1. lithium hexafluoroplumbate (Li2PbF6) [R3], neutral fluorine vacancy defect (VF) (site 1 of 2), 36-atom cell: PBEsol total spin moment per cell 1 μB, highest spin magnetic moment among all atomic sites 0.164 μB
2. rhombohedral cadmium metastannate, nitrogen substitutional on oxygen (NO), 1 in 24: r2SCAN+D3(BJ)-ATM total spin moment per cell 1 μB, highest spin magnetic moment among all atomic sites 0.722 μB
3. cesium vanadium oxide (Cs2V5O13) [I4mm], neutral neon interstitial (Ne_i), 40-atom cell: r2SCAN+D3(BJ)-ATM total spin moment per cell 2 μB, highest spin magnetic moment among all atomic sites 0.604 μB
4. nickel cadmium fluoride (NiCdF6) [R-3], silver substitutional on cadmium (AgCd), 1 in 4: vdW-DF2 total spin moment per cell 1.001 μB, highest spin magnetic moment among all atomic sites 0.526 μB
5. WMo2Se2Te4 [P-6m2], arsenic substitutional on tellurium (AsTe) (site 2 of 2), 1 in 16: rVV10 (remark: doubtful: the moment doesn't fit the electron count, so bands are partly filled on this k-mesh) total spin moment per cell 0.778 μB, highest spin magnetic moment among all atomic sites 0.121 μB
6. nickel tantalate (NiTa2O6) [P42/mnm], antimony substitutional on tantalum (SbTa), 1 in 8: r2SCAN total spin moment per cell 8 μB, highest spin magnetic moment among all atomic sites 1.694 μB
7. titania-II, cobalt substitutional on titanium (CoTi), 6.25% Co: r2SCAN (remark: doubtful: the run may have ended in a false, metastable or unconverged electronic or spin state) total spin moment per cell 5 μB, highest spin magnetic moment among all atomic sites 3.147 μB
8. potassium lithium chromium fluoride (K2LiCrF6) [Fm-3m], platinum substitutional on chromium (PtCr), 1 in 4: OFR2 total spin moment per cell 10 μB, highest spin magnetic moment among all atomic sites 2.795 μB
9. vanadium chromium boride (V2CrB6) [P6/mmm], zirconium substitutional on vanadium (Zr_V), 1 in 12: PBEsol (remark: doubtful) total spin moment per cell 5.694 μB
10. scandium copper indium oxide (ScCu2InO4) [C2/m], nickel substitutional on copper (NiCu) (site 2 of 3), 1 in 8: r2SCAN total spin moment per cell 1 μB, highest spin magnetic moment among all atomic sites 0.964 μB
11. strontium iodide (SrI2) [Pbca], tellurium substitutional on iodine (TeI) (3-fold site), 1 in 16: r2SCAN total spin moment per cell 1 μB
12. cesium hexachloroplumbate(IV) (Cs2PbCl6) [P-3], neutral chlorine vacancy defect (VCl), 27-atom cell: r2SCAN total spin moment per cell 0.998 μB, highest spin magnetic moment among all atomic sites 0.194 μB
13. magnesium cadmium tin oxide (MgCd2Sn3O6) [P1], phosphorus substitutional on oxygen (PO) (next to 2 Cd and 2 Sn), 1 in 12: rVV10 (remark: doubtful: it relaxed to a cell whose proportions differ from the given one's by over 8%) total spin moment per cell 1 μB, highest spin magnetic moment among all atomic sites 0.264 μB
14. nickel bismuth fluoride (NiBi2F8), neutral fluorine vacancy defect (VF) (next to 1 Ni) in a sheet, 33-atom cell: LDA+U total spin moment per cell 5 μB, highest spin magnetic moment among all atomic sites 1.753 μB
15. K2HTiF7 [P21/m], O substituting for F (site 2 of 5), 1 in 28: r2SCAN total spin moment per cell 1 μB
16. CaB2GeO6 [R-3], chromium substitutional on germanium (CrGe), 1 in 4: MS-PBEl total spin moment per cell 2 μB, highest spin magnetic moment among all atomic sites 1.941 μB
17. calcium thallium iodide (CaTlI3), lead substitutional on thallium (PbTl) in a sheet, 1 in 6: r2SCAN+rVV10 total spin moment per cell 1 μB, highest spin magnetic moment among all atomic sites 0.452 μB
18. WAlO4 [C2/m], Co substituting for Al, 25% Co: LDA (remark: doubtful: the moment doesn't fit the electron count, so bands are partly filled on this k-mesh) total spin moment per cell 0.501 μB, highest spin magnetic moment among all atomic sites 0.415 μB
19. CaPS3, neutral sulfur-on-phosphorus antisite (SP) in a sheet, 40-atom cell: LDA total spin moment per cell 1 μB, highest spin magnetic moment among all atomic sites 0.227 μB
20. In4Ga2P5As [Pm], neutral gallium vacancy defect (VGa) (next to 4 P), 24-atom cell: PBEsol (remark: doubtful) total spin moment per cell 0.332 μB, highest spin magnetic moment among all atomic sites 0.057 μB
21. strontium copper manganese selenide (SrCuMnSe3) [Cmcm], neutral selenium vacancy defect (VSe) (3-fold site), 36-atom cell: HSE06 total spin moment per cell 26.02 μB, highest spin magnetic moment among all atomic sites 4.509 μB
22. La3Mn2Sb3O14 [R-3m], Bi substituting for Sb, 1 in 6: TM total spin moment per cell 18 μB, highest spin magnetic moment among all atomic sites 4.450 μB
23. paratellurite (tellurium dioxide), phosphorus substitutional on oxygen (PO), 6.25% P: PBEsol total spin moment per cell 1 μB, highest spin magnetic moment among all atomic sites 0.398 μB
24. YMn2PN [Cmcm], La substituting for Y, 1 in 6: HISS total spin moment per cell 38.94 μB, highest spin magnetic moment among all atomic sites 3.021 μB